{"compound": "gaseous WCl5(SMe)", "system": "name: pentachloro(methanethiolato)tungsten", "method": "binary-encounter-Bethe (BEB) theory on Hartree-Fock orbitals with an ωB97M-V threshold", "remark": "not checked against measurements; Hartree-Fock's electronic state may differ from DFT's", "maximum total electron ionization cross section σ_max [Å²]": 24.8, "E(σ_max) for electron-impact ionization [eV]": 72}
{"compound": "gaseous Ta(NMe2)3", "method": "PBE0-D3(BJ)", "singlet–triplet gap, E(triplet) − E(singlet) [kJ/mol]": 15.4}
{"compound": "the reaction CH3CH2OH* → CH3CH2O* + H* on Ru(0001) precovered with 1.9 (Cp) per nm²", "system": "1.59 nm² cell", "method": "optB88-vdW//rev-vdW-DF2", "remark": "not checked against measurements", "reaction energy with each species adsorbed separately [eV]": -0.65}
{"compound": "gas-phase dissociative ionization e⁻ + TeMe(SiH3) → Te(SiH3)⁺ + CH3 + 2 e⁻", "method": "B2GP-PLYP-D3(BJ)//ωB97X-D3(BJ)", "remark": "not checked against measurements", "thermochemical reaction threshold ΔE(0 K) [eV]": 10.60}
{"compound": "bare TiN(100)", "system": "reaction [C3H7O]* + Ru(EtCp)2 → EtCp* + [C3H7O]Ru(EtCp) (Ru(EtCp)2 = bis(ethylcyclopentadienyl)ruthenium) at a full inhibitor layer of isopropanol (bound by iPrOH → C3H7O* + ½ H2; 5.0 per nm²), less one molecule per cell,, 1.78 nm² cell, gas at 10 Pa", "method": "transition-state theory on rev-vdW-DF2//r2SCAN+rVV10", "remark": "not checked against measurements; from a constrained structure, not a true saddle; with estimated vibrations", "log10 of the surface reaction rate constant relative to the adsorbed state, k in s⁻¹, T = 250 °C": -44.2}
{"compound": "Ge", "space_group": "Fd-3m", "system": "in uniaxial strain normal to (111), lateral lattice held", "method": "RPBE", "true stress σ at a tensile strain of 16.5% [GPa]": 10.7, "true stress σ at a tensile strain of 18% [GPa]": 10.6, "true stress σ at a tensile strain of 18.8% [GPa]": 10.5, "true stress σ at a tensile strain of 19.5% [GPa]": 10.1, "true stress σ at a tensile strain of 21% [GPa]": 9.45}
{"compound": "surface reaction AlH3* + CoCl2* ⟶ AlH3Cl* + CoCl* on the Al/Co-terminated CoAl(110) slab", "method": "r2SCAN+rVV10//rev-vdW-DF2", "remark": "the same calculation in rev-vdW-DF2 missed its lab check; the energy of spin polarization is rev-vdW-DF2's; the program warned about an electronic state; may be too high, as its change with spin is borrowed; only an estimate, as no saddle converged; the slab's lower magnetic state isn't used", "barrier height from the separately adsorbed reactants [eV]": 0.17}
{"compound": "InGaZnO4 (amorphous, low density, 5.24 g/cm³)", "system": "In atom (bonded to 4 O; 3.94 Å from the defect) at an O vacancy (charge 0; the missing O was bonded to 1 In, 1 Ga and 1 Zn; nearest metals Zn at 1.7 Å, In at 1.7 Å, Ga at 2.8 Å, In at 3.1 Å and Ga at 3.3 Å)", "method": "LAK on r2SCAN geometries", "remark": "such values missed their lab check, which had only other elements; a learned potential made the glass; the sign means little, as η is near 1", "¹¹⁵In quadrupolar coupling constant C_Q [MHz]": 278}